Computed values

| Crystal | Symmetry | System | Functional | Lowest photon energy hν with α ≥ 10 μm⁻¹ [eV] | Spectral reflectance at 589 nm [%] | Index of refraction n for 589 nm light | k (589 nm) | Index of refraction n for 193 nm light | k (193 nm) | experimental value |
|---|---|---|---|---|---|---|---|---|---|---|
| rhombohedral elemental sulfur | R-3 | (11-20)-plane biaxial strain: -2.25% | r²SCAN+D3(BJ) | 3.114 | 22.34 | 2.792 | 0.003 | 1.494 | 1.346 | unstrained S (Fddd): refractive index = 2.038 (native sulphur) |
| orthorhombic Ca<sub>3</sub>CdO<sub>4</sub> | Pmmm | - | DFT (LDA) | 3.607 | 14.71 | 2.245 | 0.000 | 2.150 | 0.948 | - |
| triclinic CuLiMgSSiTe<sub>3</sub> | P1 | - | DFT-r2SCAN | 2.239 | 27.70 | 3.199 | 0.258 | 2.088 | 2.071 | - |
| trigonal I<sub>2</sub>SeSr<sub>2</sub> | P-3m1 | - | HSE06+D3(BJ) | 4.523 | 11.57 | 2.031 | 0.000 | 2.568 | 0.900 | - |
| cubic Cl<sub>6</sub>Rb<sub>2</sub>Re | Fm-3m | - | GW (G0W0@r²SCAN) | 5.430 | 7.855 | 1.779 | 0.000 | 1.623 | 0.490 | - |
| monoclinic CdGeO<sub>4</sub>Zn<sub>2</sub> | P2/m | - | DFT-r2SCAN | 2.521 | 24.92 | 2.957 | 0.311 | 1.750 | 1.129 | - |
| CsKTeF6 | P312 | - | DD-RSH-CAM | 8.496 | 2.755 | 1.398 | 0.000 | 1.509 | 0.000 | - |
| hexagonal Na<sub>2</sub>S<sub>4</sub>TaV | P-62m | - | r²SCANh | 1.727 | 42.59 | 4.107 | 1.592 | 2.236 | 1.571 | - |
| tetragonal ordered Cd<sub>0.5</sub>Zn<sub>0.5</sub>Te | P-4m2 | - | TASK | 3.183 | 22.16 | 2.779 | 0.014 | 1.880 | 1.921 | - |
| tetragonal silver aluminium diselenide (AgAlSe<sub>2</sub>) | P-4m2 | (001)-plane biaxial strain: +3% | DFT-PBEsol | 2.261 | 25.13 | 2.942 | 0.423 | 2.103 | 2.088 | unstrained AgAlSe2 (chalcopyrite, I-42d): refractive index = 2.47 |
| rhombohedral BaCl<sub>6</sub>Ni | R-3m | P = 2 GPa | DFT-HSE06 | 1.581 | 37.20 | 3.268 | 1.612 | 1.384 | 0.053 | - |
| rhombohedral P<sub>3</sub>Sb | R3 | - | DFT-PBEsol | 0.817 | 55.87 | 3.597 | 3.386 | 1.142 | 2.561 | - |